Computed values

compound  space group  case  theory  remark  result
m-hafnium oxide  -  Ca_Hf, net charge -2 e  DFT-r2SCAN  such values missed their lab check, which had only other elements; the frozen core may make Hf's shifts 10 to 20% too large  Hf 4f XPS binding energy shift from the pristine host (initial-state approximation, one atom 3.3 Å away from the defect center) -0.59 eV; average initial-state Hf 4f core-level shift (CLS, binding-energy scale) from pristine bulk for 2 atoms in the shell 3.4 Å from the defect center, lower in value of the shell's 2 environments -0.54 eV; initial-state ΔE_B(Hf 4f) w.r.t. perfect crystal (avg. of 3 atoms at r = 3.4 Å from defect center, higher-valued of 2 site types at this r) -0.42 eV; Hf 4f XPS binding energy shift from the pristine host (initial-state approximation, one atom 3.5 Å away from the defect center) -0.42 eV
hafnium silicate (HfSiO4)  I4_1/amd, #141  Sn_Hf, net charge -2 e  DFT-r2SCAN  such values missed their lab check, which had only other elements  initial-state contribution to the Hf 4f XPS binding-energy shift from the pristine crystal, averaged over 4 atoms 3.6 Å from the defect centre -0.71 eV